First-principles data

Q: What does CCSD(T)//ωB97X-D3(BJ) give for gaseous VOBr3 (name: tribromooxovanadium) (remark: not checked against measurements; a large triples correction)?
A: The EA_vert is 2.84 eV, the electron affinity (adiabatic) is 3.39 eV and the E(neutral) − E(anion) at the anion's equilibrium geometry is 3.68 eV.

Q: What does B2GP-PLYP-D3(BJ)//ωB97X-D3(BJ) give for gaseous SiFClI2 (name: chlorofluorodiiodosilane) (remark: not checked against measurements)?
A: The EA_vert is 0.05 eV, the electron affinity (adiabatic) is 1.39 eV and the E(neutral) − E(anion) at the anion's equilibrium geometry is 2.66 eV.

Q: What does ωB97M-V//ωB97X-D3(BJ) give for gaseous ReO3Br (name: bromotrioxorhenium) (remark: not checked against measurements; unsure, as CCSD(T) disagrees)?
A: The EA_vert is 1.75 eV and the E(neutral) − E(anion) at the anion's equilibrium geometry is 2.78 eV.

Q: What does ωB97M-V//ωB97X-D3(BJ) give for gaseous C6F5 (name: pentafluorophenyl radical) (remark: not checked against measurements)?
A: The EA_vert is 2.84 eV and the E(neutral) − E(anion) at the anion's equilibrium geometry is 3.56 eV.

Task: estimate the ωB97M-V//ωB97X-D3(BJ) result for gaseous CrO2(OH) (name: hydroxodioxochromium) (remark: not checked against measurements; the double hybrid and the other functionals disagree; spin-contaminated).
Answer: EA_vert 2.30 eV

Task: estimate the B2GP-PLYP-D3(BJ)//ωB97X-D3(BJ) result for gaseous CF3NO (name: trifluoronitrosomethane) (remark: not checked against measurements).
Answer: EA_vert 0.84 eV and E(neutral) − E(anion) at the anion's equilibrium geometry 2.53 eV

Task: estimate the r2SCAN-D4//ωB97X-D3(BJ) result for gaseous Al(CF3) (name: (trifluoromethyl)aluminium) (remark: not checked against measurements).
Answer: EA_vert 0.78 eV, electron affinity (adiabatic) 0.88 eV and E(neutral) − E(anion) at the anion's equilibrium geometry 0.91 eV